1. gaseous Mo2Cl10, from the crystal with space group P-1, 1 formula unit per primitive cell: r2SCAN on an unrelaxed geometry taken from a crystal energy of the broken-symmetry S = 0 state relative to the S = 1 state 1.0 kJ/mol, energy of the S = 0 state relative to the S = 1 state 77 kJ/mol, energy of the S = 2 state relative to the S = 1 state 183 kJ/mol, energy of the S = 3 state relative to the S = 1 state 366 kJ/mol